compound & space group & system & functional & remark & hole mass (harmonic mean over directions) [m_e] \\
\hline
SnGeSi$_2$O$_8$ & Pmmm, #47 & - & SCAN & - & 1.351 \\
rhombohedral Sb2SSeTe & No. 160 & - & PBE+D3(BJ) & doubtful & 0.192 \\
ScIn3N4 & Pm & - & r²SCAN & - & 0.377 \\
Cd2SSe & - & sheet & PBE & - & 0.251 \\
CSiO4 & F-43m & - & AM05 & doubtful & 1.401 \\
W3MoSe6Te2 & Pmm2 & +5.4% shear strain between [010] and [001] & optB88-vdW & - & 0.981 \\
GaAl$_3$P$_3$As & Cm, #8 & (001)-plane biaxial strain: -1% & GLLB-SC & - & 0.321 \\
Al$_4$P$_3$N & P$\bar{4}$3m, #215 & - & PBEsol & - & 0.402 \\